DFT results

1. cubic AcTe(211) surface (Pm-3m, No. 221): DFT (PBE) work function 2.64 eV
2. hexagonal CuSbSr(10-12) surface (P6_3/mmc, No. 194): r2SCAN+rVV10 work function 3.37 eV
3. hexagonal yttrium disilicide(10-11) surface: DFT (PBE) work function 4.04 eV; vs observed: YSi2 (phase not stated): work function = 3 eV
4. tetragonal TaW(101) surface (P4/nmm, No. 129): DFT (PBE) work function 4.34 eV